Computed values

## Pd2Si2U [No. 139], +2.4% biaxial strain parallel to (001)
MS1 results
net magnetic moment μ: 0.00 Bohr magnetons per atom

## Br2Cr2OS [No. 59], external pressure of 1.5 GPa
rVV10 results
net magnetic moment μ: 1.00 Bohr magnetons per atom

## MnPd [No. 123], external pressure of 3 GPa
OFR2 results
remark: not the ground state
net magnetic moment μ: 2.22 Bohr magnetons per atom

## Fe2Se6Sr [No. 162]
HSE06 hybrid DFT results
remark: doubtful: the cell's symmetry or starting geometry may have kept it from a lower structure
net magnetic moment μ: 0.51 Bohr magnetons per atom